r2SCAN gives interstitial F at the Σ11 (113)[1-10] symmetric tilt grain boundary in L12 Al3Sc (most stable site, solute coverage of 1 atom per 1.11 nm²) a smallest F-Al spacing around the F solute of 1.80 Å, a smallest F-Sc spacing around the F solute of 2.05 Å, an atoms-in-molecules (AIM) charge of the F solute atom of -0.98 e and a volume of the Voronoi polyhedron around the F solute of 13.9 Å³.